Simulation summary

Formula & Symmetry & Case & Functional & Remark & Result & experiment \\
\hline
tetragonal BaN$_2$ & I4/mmm, no. 139 & - & DFT (PBEsol) & - & density of states within about 0.2 eV of the Fermi level 0.555 states/eV per atom; mean Fermi velocity 5.454 10⁵ m/s & - \\
rhombohedral InAlO$_3$ & R$\bar{3}$c, no. 167 & - & DFT (PBEsol) & - & calculated smallest direct gap 2.101 eV & - \\
monoclinic CoCu & Cm, no. 8 & - & EAM (force field) & - & shear modulus (Hill average) 60.16 GPa; Young's modulus (Hill average) 157.2 GPa; Poisson's ratio (Hill average) 0.306; longitudinal speed of sound in a polycrystal 4.931 km/s; transverse speed of sound in a polycrystal 2.605 km/s; elastic Debye temperature 384.4 K & - \\
hexagonal GeSiO$_4$ & P6$_3$, no. 173 & - & DFT (PBE) & - & calculated smallest direct gap 4.466 eV & - \\
rhombohedral WMoZn$_{12}$ & R$\bar{3}$m, no. 166 & under biaxial strain of -4.5% in the (0001) plane, other dimensions fixed & DFT (PBE) & - & largest spin moment on one atom 0.099 μB; energy relative to the unstrained cell 62.95 meV/atom; mean in-plane stress, positive in tension -14.81 GPa & - \\
cubic PtPd & Pm$\bar{3}$m, no. 221 & lattice parameters set to CoPd values & revPBE & - & density of states within about 0.2 eV of the Fermi level 0.999 states/eV per atom; mean Fermi velocity 5.660 10⁵ m/s & - \\
tetragonal HfTiN$_2$ & P4/mmm, no. 123 & - & DFT (PBEsol) & - & density 10.11 g/cm³; mean distance to the nearest neighbour 2.183 Å; lattice constant a 3.094 Å; lattice constant c 4.366 Å; mean distance from the Hf site to its 6 nearest neighbours 2.186 Å & - \\
HfSnS$_2$Se$_2$ & - & freestanding sheet, under an in-plane biaxial strain of -1.5% & DFT (PBE) & - & density of states within about 0.2 eV of the Fermi level 0.172 states/eV per atom; energy relative to the unstrained cell 4.818 meV/atom; mean in-plane stress, positive in tension -1.235 N/m & - \\
monoclinic H$_4$CuO$_2$Cl$_2$ & C2/m, no. 12 & - & DFT (r2SCAN) & not the ground state & calculated band gap 0.91 eV & - \\
ZrRe$_2$O$_8$ & - & freestanding sheet & DFT (r2SCAN) & doubtful: it includes the strain energy of another functional's geometry & energy of formation -2.08 eV per atom & - \\
NdLa & R-3m & - & MACE-MPA-0 (machine-learned potential) & - & elastic constant C44 15.80 GPa; Poisson's ratio (Hill average) 0.232; longitudinal speed of sound in a polycrystal 2.826 km/s; transverse speed of sound in a polycrystal 1.669 km/s; elastic Debye temperature 166.4 K & - \\
trigonal CsRbHfF$_6$ & P3m1, no. 156 & +3% [11$\bar{2}$0] uniaxial strain & GW (G0W0 from PBE) & - & calculated band gap 10.22 eV & - \\
trigonal Sn$_2$SSe$_3$ & P3m1, no. 156 & lattice parameters set to Pt$_2$SSe$_3$ values & TPSS & - & calculated band gap 0.00 eV & - \\
perovskite YCrO$_3$ & - & +2% isotropic strain within the (100) plane & DFT (PBEsol) & not the ground state & largest spin moment on one atom 3.000 μB & unstrained YCrO3 (orthorhombic perovskite, Pnma): ordered moment 3 μB (for Cr, neutron diffraction) \\
monoclinic Hf$_3$ZrS$_5$Se$_3$ & Pm, no. 6 & +4.5% [100] uniaxial strain & PBE+D3(BJ) & - & calculated band gap 0.50 eV & - \\
orthorhombic SrCaH$_4$ & Pmn2$_1$, no. 31 & - & DFT (PBEsol) & without LO-TO splitting & top optical phonon 1105 cm⁻¹ & - \\